Calculated properties

We ran DFT-r2SCAN on the CdSe(0001̄)–Zr₅Si₃ interface and found that its interface energy is -0.69 J/m². When the CdS(0001̄)–YAs interface is calculated with DFT-r2SCAN, the interface energy is -1.30 J/m². When the O-terminated diamond(110)–Pt interface is calculated with DFT-r2SCAN, the interface energy is 3.40 J/m². When Sb on CdSe(0001) is calculated with DFT-r2SCAN, the interface energy is 0.38 J/m². When the c-BN(110)–Cr₃Ge interface is calculated with DFT-r2SCAN, the interface energy is 3.94 J/m². We ran DFT-r2SCAN on TiSi on Ga2AsP(110) and found that its interface energy is 1.30 J/m². We ran DFT-r2SCAN on the InAlAs₂(001)–Ti₂N interface and found that its interface energy is 0.51 J/m². We ran DFT-r2SCAN on ZrMo2 on H-terminated diamond(111) and found that its interface energy is 1.39 J/m². When the GaP(001)–MoNi₃ interface is calculated with DFT-r2SCAN, the interface energy is 0.40 J/m². We ran DFT-r2SCAN on the GaP(110)–Ti₂Pd₃ interface and found that its interface energy is 0.43 J/m². When the GaAs(110)–VNi₃ interface is calculated with DFT-r2SCAN, the interface energy is 0.93 J/m². When the SiGe(001)–Zr₂Pd interface is calculated with DFT-r2SCAN, the interface energy is -0.82 J/m².